Calculated properties

1. La₅AgTe₄ (space group Immm, orthorhombic): r2SCAN+rVV10 heat of formation -1.49 eV per atom